Simulation summary

Pt2GeSi [Pm, no. 6]; DFT-PBE (remark: doubtful: it includes the strain energy of another functional's geometry); formation energy per atom -0.54 eV/atom
WSiC2 [P3m1, no. 156]; optB86b-vdW (remark: doubtful: it includes the strain energy of another functional's geometry); formation energy per atom 0.29 eV/atom